Calculated properties

Calculations on tetragonal GeO6Sr3 in P-42m, no. 111 with HSE06 yield a volume of 16 Å³ per atom. Calculations on Be2MnO3 in Pca21 with r²SCAN+U+rVV10 yield a volume of 9 Å³ per atom. With r2SCAN, we obtain for rhombohedral NaSbSn in R3m, no. 160 a volume of 32 Å³ per atom. Calculations on BaTi3Sb5 in P6/mmm (no spin) with r2SCAN yield a volume of 27 Å³ per atom. With r2SCAN, we obtain for rhombohedral BiPd4Sn7 in R3m, no. 160 a volume of 23 Å³ per atom. With r²SCAN+D4, we obtain for triclinic Br3H2NP in P1, no. 1 a volume of 21 Å³ per atom. Calculations on tetragonal O6RhSr2Ta in I4/m, no. 87 with r2SCAN yield a volume of 13 Å³ per atom. Calculations on Sr2CmTaO6 in R3 with r2SCAN yield a volume of 15 Å³ per atom. Calculations on Ta12Os4PdSe2 in I4/mmm with r²SCAN+rVV10 yield a volume of 17 Å³ per atom. Calculations on hexagonal Fe2Mn6Sn4Zr in P6/mmm, no. 191 with r2SCAN yield a volume of 18 Å³ per atom. With PBE, we obtain for tetragonal BBeW3 in P4/nmm, no. 129 a volume of 12 Å³ per atom. Calculations on K4MgSb2 in R-3m with PBE yield a volume of 46 Å³ per atom.